The ligand transfer F* + AlCl(CH3)2 → CH3* + AlFCl(CH3), which hands CH3 to a top In atom (originally bonded to 3 O and 3 F) on fluorinated In2O3(111) surface of the bixbyite phase at a F coverage of 3.4 nm⁻² (1.78 nm² surface cell) was studied in transition-state theory on HSE06-D3(BJ)//r2SCAN+rVV10 (remark: r2SCAN+rVV10 missed its lab check on barriers; a higher saddle may lie on the way; the barrier may be largely the molecule's release from another site; the products lie above the transition state), where its log10 of the rate constant of crossing the barrier in s⁻¹ (from the adsorbed state, 150 °C) equals -8.8, its log10 of the rate constant of crossing the barrier in s⁻¹ (from the adsorbed state, 250 °C) equals -4.8 and its log10 of the rate constant of crossing the barrier in s⁻¹ (from the adsorbed state, 350 °C) equals -2.0. Within transition-state theory on ωB97M-V//r2SCAN+rVV10 with a CCSD(T) cluster correction, the reaction O-GaMe2* + H2O + H2O → O-GaMe(OH)* + CH4 + H2O (co-reactant's ligand exchange; following O-H* + GaMe3 → O-GaMe2* + CH4; the grafted Ga is bonded to one O and one OH of the surface) on hydroxylated α-cristobalite SiO2(101) with 4.9 single silanols per nm² (1.63 nm² surface cell) (remark: r2SCAN+rVV10 missed its lab check on barriers) is found to have a log10 of the rate constant of crossing the barrier in s⁻¹ (from the adsorbed state, 100 °C) of -4.5, a log10 of the rate constant of crossing the barrier in s⁻¹ (from the adsorbed state, 200 °C) of -0.9, a log10 of the rate constant of crossing the barrier in s⁻¹ (from the adsorbed state, 300 °C) of 1.5 and a log10 of the rate constant of crossing the barrier in s⁻¹ (from the adsorbed state, 400 °C) of 3.1. The reaction Si-H* + ZrCl4 → Si-ZrCl3* + HCl (ligand exchange on a hydrogen-ended surface) on Si(111):H (one H per top-layer Si) (1.15 nm² supercell) was studied in transition-state theory on rev-vdW-DF2//r2SCAN+rVV10 (remark: not checked against measurements), where its log10 of the rate constant of crossing the barrier in s⁻¹ (from the adsorbed state, 300 °C) equals -3.9 and its log10 of the rate constant of crossing the barrier in s⁻¹ (from the adsorbed state, 400 °C) equals -1.5. Within transition-state theory on rev-vdW-DF2//r2SCAN+rVV10, the reaction 2 Sb (top layer) → Sb2(g) + a dimer vacancy (desorption of a group V dimer) at the two atoms of one dimer (bare Sb and bare Sb) on clean Si(001)-2×1, strained by −3.0% in its plane, with its top layer of Sb (2.22 nm² surface cell) (remark: not checked against measurements; for the first to leave a perfect terrace; the products lie above the transition state) is found to have a log10 of the rate constant of crossing the barrier in s⁻¹ (400 °C) of -3.2, a log10 of the rate constant of crossing the barrier in s⁻¹ (600 °C) of 1.0, a log10 of the rate constant of crossing the barrier in s⁻¹ (800 °C) of 3.6 and a log10 of the rate constant of crossing the barrier in s⁻¹ (1000 °C) of 5.4. The etch step *NbO + *F → NbOF(g) (the Nb is an adatom, and takes F from the terrace) on Nb(110) whose terrace holds 3.3 F atoms per nm² (1.23 nm² surface cell) was studied in transition-state theory on r2SCAN+rVV10 (remark: not checked against measurements; the products lie above the transition state), where its log10 of the rate constant of crossing the barrier in s⁻¹ (25 °C) equals 3.5, its log10 of the rate constant of crossing the barrier in s⁻¹ (250 °C) equals 7.7 and its log10 of the rate constant of crossing the barrier in s⁻¹ (600 °C) equals 9.9. The reaction Cl* + H* → HCl(g) (recombinative desorption) at the two atoms of one dimer (Ge-Cl and Ge-H) on otherwise hydrogen-covered Si0.75Ge0.25(001)-(2×1) surface, epitaxially strained to the Si lattice parameter (−1.0%) (2.36 nm² surface cell) was studied in transition-state theory on ωB97M-V//r2SCAN+rVV10 (remark: r2SCAN+rVV10 missed its lab check on barriers; one random arrangement of the alloy; the products lie above the transition state), where its log10 of the rate constant of crossing the barrier in s⁻¹ (400 °C) equals -1.7, its log10 of the rate constant of crossing the barrier in s⁻¹ (600 °C) equals 1.8, its log10 of the rate constant of crossing the barrier in s⁻¹ (800 °C) equals 3.9 and its log10 of the rate constant of crossing the barrier in s⁻¹ (1000 °C) equals 5.4. The reaction N-H* + AlMe2(OiPr) → N-AlMe(OiPr)* + CH4 (first ligand exchange) on AlN(10-10) surface terminated by one NH2 per top-layer Al and one H per top-layer N (0.93 nm² surface cell) was studied in transition-state theory on r2SCAN+rVV10 (remark: this method missed its lab check on barriers; a higher saddle may lie on the way; other bonds change too), where its log10 of the rate constant of crossing the barrier in s⁻¹ (from the adsorbed state, 100 °C) equals -2.2, its log10 of the rate constant of crossing the barrier in s⁻¹ (from the adsorbed state, 200 °C) equals 0.9, its log10 of the rate constant of crossing the barrier in s⁻¹ (from the adsorbed state, 300 °C) equals 2.9 and its log10 of the rate constant of crossing the barrier in s⁻¹ (from the adsorbed state, 400 °C) equals 4.2. Within transition-state theory on RPBE//r2SCAN+rVV10, the ligand transfer F* + AlCl(CH3)2 → Cl* + AlF(CH3)2, which hands Cl to a top La atom (originally bonded to 9 F) on (0001) LaF3 (1.33 nm² surface cell) (remark: r2SCAN+rVV10 missed its lab check on barriers; a higher saddle may lie on the way; a lower path may exist; the products lie above the transition state; the saddle may be that of another motion) is found to have a log10 of the rate constant of crossing the barrier in s⁻¹ (from the adsorbed state, 150 °C) of 7.8, a log10 of the rate constant of crossing the barrier in s⁻¹ (from the adsorbed state, 250 °C) of 8.8 and a log10 of the rate constant of crossing the barrier in s⁻¹ (from the adsorbed state, 350 °C) of 9.5. Within transition-state theory on RPBE//r2SCAN+rVV10, the etch step *RuO + *F → RuOF(g) (the Ru is an adatom, and takes F from the terrace) on Ru(0001) whose terrace holds 1.0 F atoms per nm² (1.01 nm² surface cell) (remark: not checked against measurements; a higher saddle may lie on the way; the products lie above the transition state; the saddle may be that of another motion) is found to have a log10 of the rate constant of crossing the barrier in s⁻¹ (25 °C) of 8.0, a log10 of the rate constant of crossing the barrier in s⁻¹ (250 °C) of 10.2 and a log10 of the rate constant of crossing the barrier in s⁻¹ (600 °C) of 11.4. Within transition-state theory on HSE06-D3(BJ)//r2SCAN+rVV10, the reaction OH* + aniline → NHPh* + H2O (surface group's replacement) on hydroxylated m-ZrO2(-111) with 4.5 bridging OH groups per nm² (1.33 nm² surface cell) (remark: not checked against measurements; the barrier may be largely the molecule's release from another site; the product isn't quite the equation's; the products lie above the transition state) is found to have a log10 of the rate constant of crossing the barrier in s⁻¹ (from the adsorbed state, 100 °C) of 11.6, a log10 of the rate constant of crossing the barrier in s⁻¹ (from the adsorbed state, 200 °C) of 11.8, a log10 of the rate constant of crossing the barrier in s⁻¹ (from the adsorbed state, 300 °C) of 11.9 and a log10 of the rate constant of crossing the barrier in s⁻¹ (from the adsorbed state, 400 °C) of 12.0. The reaction Zn (adatom) + In (top layer) → Zn (top layer) + In (adatom) (an adatom's exchange into the top layer) on clean (10-10) surface of InN (1.61 nm² surface cell) was studied in transition-state theory on HSE06-D3(BJ)//r2SCAN+rVV10 (remark: not checked against measurements), where its log10 of the rate constant of crossing the barrier in s⁻¹ (400 °C) equals 5.6, its log10 of the rate constant of crossing the barrier in s⁻¹ (550 °C) equals 6.9 and its log10 of the rate constant of crossing the barrier in s⁻¹ (700 °C) equals 7.8. The reaction H* + H* → H2(g) (recombinative desorption) at the two atoms of the upper terrace's last dimer (Ge-H and Ge-H) on H-covered Si(001)-2×1 with rebonded SB steps (4.73 nm² cell) was studied in transition-state theory on rev-vdW-DF2//r2SCAN+rVV10 (remark: r2SCAN+rVV10 missed its lab check on barriers), where its log10 of the rate constant of crossing the barrier in s⁻¹ (400 °C) equals 1.0, its log10 of the rate constant of crossing the barrier in s⁻¹ (600 °C) equals 3.9, its log10 of the rate constant of crossing the barrier in s⁻¹ (800 °C) equals 5.8 and its log10 of the rate constant of crossing the barrier in s⁻¹ (1000 °C) equals 7.1. Within transition-state theory on RPBE//r2SCAN+rVV10, the etch step *TaCl + *Cl → TaCl2(g) (the Ta is an adatom, and takes Cl from the terrace) on Ta(110) whose terrace holds 3.3 Cl atoms per nm² (1.23 nm² surface cell) (remark: not checked against measurements; the products lie above the transition state) is found to have a log10 of the rate constant of crossing the barrier in s⁻¹ (25 °C) of 8.5, a log10 of the rate constant of crossing the barrier in s⁻¹ (250 °C) of 10.5 and a log10 of the rate constant of crossing the barrier in s⁻¹ (600 °C) of 11.5. Within transition-state theory on r2SCAN+rVV10, the reaction SiHCl(g) → SiHCl* (addition to dangling bonds; the Si atom bridges the two sites) at two neighbouring atoms of a step's edge (bare C and bare C) on otherwise H-passivated 4H-SiC(0001) surface with bilayer-high steps (2.62 nm² surface cell) (remark: this method missed its lab check on barriers; a spin crossing wasn't calculated) is found to have a log10 of the rate constant of crossing the barrier in s⁻¹ (from the adsorbed state, 1100 °C) of 12.4, a log10 of the rate constant of crossing the barrier in s⁻¹ (from the adsorbed state, 1350 °C) of 12.4 and a log10 of the rate constant of crossing the barrier in s⁻¹ (from the adsorbed state, 1600 °C) of 12.5. Within transition-state theory on HSE06-D3(BJ)//r2SCAN+rVV10, the reaction GeH4(g) → GeH3* + H* (dissociative adsorption; GeH3 goes to the Ga atom and H to the Si atom) at the two atoms of one dimer (bare Si and bare Ga) on clean Si(001)-2×1 (2.36 nm² cell) (remark: r2SCAN+rVV10 missed its lab check on barriers) is found to have a log10 of the rate constant of crossing the barrier in s⁻¹ (from the adsorbed state, 800 °C) of 10.3 and a log10 of the rate constant of crossing the barrier in s⁻¹ (from the adsorbed state, 1000 °C) of 10.8. Within transition-state theory on r2SCAN+rVV10, the ligand transfer F* + AlCl(CH3)2 → CH3* + AlFCl(CH3), which hands CH3 to a top Hf atom (originally bonded to 6 F) on HfF4(100) (1.52 nm² cell) (remark: this method missed its lab check on barriers; a higher saddle may lie on the way; a lower path may exist; the barrier may be largely the molecule's release from another site; the products lie above the transition state) is found to have a log10 of the rate constant of crossing the barrier in s⁻¹ (from the adsorbed state, 150 °C) of -3.0, a log10 of the rate constant of crossing the barrier in s⁻¹ (from the adsorbed state, 250 °C) of -0.2 and a log10 of the rate constant of crossing the barrier in s⁻¹ (from the adsorbed state, 350 °C) of 1.8. Within transition-state theory on HSE06-D3(BJ)//r2SCAN+rVV10, the reaction P (adatom) + Si (top layer) → P (top layer) + Si (adatom) (an adatom's exchange into the top layer) on clean Si(001) 2×1 (2.36 nm² surface cell) (remark: not checked against measurements; a bare dimer is flat rather than buckled in some state; a lower path may exist; a structure isn't fully relaxed; its electronic state is in doubt; the path was followed in a higher electronic state) is found to have a log10 of the rate constant of crossing the barrier in s⁻¹ (400 °C) of 1.4, a log10 of the rate constant of crossing the barrier in s⁻¹ (600 °C) of 4.0, a log10 of the rate constant of crossing the barrier in s⁻¹ (800 °C) of 5.7 and a log10 of the rate constant of crossing the barrier in s⁻¹ (1000 °C) of 6.8. Within transition-state theory on RPBE//r2SCAN+rVV10, the reaction 2 N (adatoms) → N2(g) (desorption of a group V dimer) at two adatoms in neighbouring hollows (bare N and bare N) on clean GaN(0001) with N adatoms, strained by +3.0% in its plane (not counting the cost of moving one adatom there from the 2×2 pattern, 1.11 nm² cell) (remark: not checked against measurements; a spin crossing wasn't calculated; the surface rearranged as it relaxed) is found to have a log10 of the rate constant of crossing the barrier in s⁻¹ (700 °C) of 1.2, a log10 of the rate constant of crossing the barrier in s⁻¹ (900 °C) of 3.4 and a log10 of the rate constant of crossing the barrier in s⁻¹ (1100 °C) of 4.9. The etch step (*N)3Si(NH2) + HF(g) + H2O(g) → (*N)2SiF(NH2) + *NH + H2O(g) (HF breaking the Si-N back bond, with H2O as the proton's relay) on amorphous Si3N4 functionalized with NH2 (4.3/nm²) and NH (4.3/nm²) (initial d(Si-N) = 1.72, 1.75, 1.77, 1.77 Å at the reacting Si, 1.77 Å bond broken, cell area 1.16 nm²) was studied in transition-state theory on RPBE//r2SCAN+rVV10 (remark: r2SCAN+rVV10 missed its lab check on barriers; a lower path may exist; its edge-sharing tetrahedra may be unusually reactive; one patch of a glass that a learned potential made; one site of one small amorphous model; the surface is metastable, as it has a lower form), where its log10 of the rate constant of crossing the barrier in s⁻¹ (from the adsorbed state, 25 °C) equals -17.5, its log10 of the rate constant of crossing the barrier in s⁻¹ (from the adsorbed state, 250 °C) equals -4.2 and its log10 of the rate constant of crossing the barrier in s⁻¹ (from the adsorbed state, 600 °C) equals 2.9. Within transition-state theory on rev-vdW-DF2//r2SCAN+rVV10, the reaction Cl* + SiMe3* → SiMe3Cl (ligand's removal by a reducing agent's fragment; following SiMe3Cl → SiMe3* + Cl*; the grafted Si is bonded to three Co of the surface) on pristine Co(0001) surface (0.84 nm² surface cell) (remark: not checked against measurements; the products lie above the transition state) is found to have a log10 of the rate constant of crossing the barrier in s⁻¹ (100 °C) of -6.9, a log10 of the rate constant of crossing the barrier in s⁻¹ (200 °C) of -2.8, a log10 of the rate constant of crossing the barrier in s⁻¹ (300 °C) of -0.1 and a log10 of the rate constant of crossing the barrier in s⁻¹ (400 °C) of 1.8. Within transition-state theory on RPBE//r2SCAN+rVV10, the reaction H* + H* → H2(g) (recombinative desorption) at two neighbouring top atoms (Ge-H and Ge-H) on Ge(111) surface with H termination (1.25 nm² surface cell) (remark: r2SCAN+rVV10 missed its lab check on barriers) is found to have a log10 of the rate constant of crossing the barrier in s⁻¹ (300 °C) of 0.4, a log10 of the rate constant of crossing the barrier in s⁻¹ (400 °C) of 2.3 and a log10 of the rate constant of crossing the barrier in s⁻¹ (500 °C) of 3.7. The reaction O-H* + O-WF5* → (O)2WF4* + HF (later ligand exchange; following O-H* + WF6 → O-WF5* + HF; the grafted W is bonded to one O and one OH of the surface) on OH-covered a-InGaZnO4 with 6.9 OH nm⁻² (1.16 nm² surface cell) was studied in transition-state theory on HSE06-D3(BJ)//r2SCAN+rVV10 (remark: r2SCAN+rVV10 missed its lab check on barriers; one patch of a glass that a learned potential made), where its log10 of the rate constant of crossing the barrier in s⁻¹ (100 °C) equals 2.0, its log10 of the rate constant of crossing the barrier in s⁻¹ (200 °C) equals 4.3, its log10 of the rate constant of crossing the barrier in s⁻¹ (300 °C) equals 5.8 and its log10 of the rate constant of crossing the barrier in s⁻¹ (400 °C) equals 6.9. The reaction O-Hf(NEtMe)3* + H2O → O-Hf(NEtMe)2(OH)* + HNEtMe (co-reactant's ligand exchange; following O-H* + Hf(NEtMe)4 → O-Hf(NEtMe)3* + HNEtMe; the grafted Hf is bonded to one O and one OH of the surface) on amorphous Ta2O5 with 4.7 OH per nm² (1.27 nm² cell) was studied in transition-state theory on RPBE//r2SCAN+rVV10 (remark: r2SCAN+rVV10 missed its lab check on barriers; a barrierless path may exist; a higher saddle may lie on the way; one patch of a glass that a learned potential made), where its log10 of the rate constant of crossing the barrier in s⁻¹ (from the adsorbed state, 300 °C) equals 7.9 and its log10 of the rate constant of crossing the barrier in s⁻¹ (from the adsorbed state, 400 °C) equals 8.5. Within transition-state theory on rev-vdW-DF2//r2SCAN+rVV10, the reaction C2H5* → H* + C2H4(g) (β-hydride elimination; the group's β H atom goes to a surface Ga atom that is two bonds from its site) at two bonded surface atoms (Ga-C2H5 and bare As) on otherwise clean GaAs(111)A-2×2 (1.66 nm² cell) (remark: not checked against measurements) is found to have a log10 of the rate constant of crossing the barrier in s⁻¹ (400 °C) of 1.6, a log10 of the rate constant of crossing the barrier in s⁻¹ (550 °C) of 3.6 and a log10 of the rate constant of crossing the barrier in s⁻¹ (700 °C) of 5.1.